NaN2HO6 (C2/c); r2SCAN; effective electron mass in the b direction 10 mₑ; me* (8° from [001]) 19 mₑ; electron eff. mass (8° off the (100) normal) 43 mₑ
K2CdI2Br2 (No. 40); r²SCAN+rVV10; conduction-band effective mass along a 0.43 mₑ; conduction-band effective mass along c 0.46 mₑ; effective electron mass in the b direction 0.55 mₑ
molybdenum fluoride (MoF5) (No. 15); r²SCAN+U+rVV10; conduction-band effective mass along the [101] axis 2.5 mₑ; effective electron mass in the b direction 21 mₑ; electron effective mass along a direction 19° from [10−1] 40 mₑ
cesium barium magnesium hydride (Cs3BaMg2H9) (No. 164); r2SCAN; electron effective mass in the ab plane 0.55 mₑ; conduction-band effective mass along c 0.53 mₑ
BiFe2SnO6 (P1); r²SCAN+U; electron effective mass along a direction 6° from [1−10] 0.81 mₑ; electron effective mass along a direction 6° from [110] 0.84 mₑ; effective electron mass along c* 3.1 mₑ
NaInGa2Br8 (P-3); r²SCAN+rVV10; electron effective mass in the ab plane 0.58 mₑ; conduction-band effective mass along c 1.1 mₑ
strontium ruthenium tantalum oxide (SrRuTaO6) (No. 149); r2SCAN; electron effective mass in the ab plane 7.2 mₑ
Ca2AlO3F (No. 129); r2SCAN; electron effective mass in the ab plane 0.59 mₑ; conduction-band effective mass along c 1.2 mₑ
cesium silver cadmium bromide (Cs3AgCd2Br8) (No. 164); r²SCAN+rVV10; electron effective mass in the ab plane 0.31 mₑ; conduction-band effective mass along c 0.58 mₑ
C13H17NO2S (No. 2); r²SCAN+rVV10; effective mass of electrons at an angle of 14° to the crystallographic a axis 5.9 mₑ; electron effective mass along a direction 11° from [111] 18 mₑ
sodium thallium indium bromide (NaTlIn2Br4) (No. 10); r²SCAN+rVV10; electron effective mass along a direction 7° from [101] 0.39 mₑ; electron effective mass along a direction 6° from [10−1] 0.41 mₑ; effective electron mass in the b direction 0.42 mₑ
cesium potassium silver phosphide (CsK3Ag2P2) (No. 6); r²SCAN+rVV10; effective electron mass in the b direction 0.22 mₑ; electron effective mass along a direction 11° from [10−1] 0.59 mₑ; electron effective mass along a direction 8° from [101] 0.73 mₑ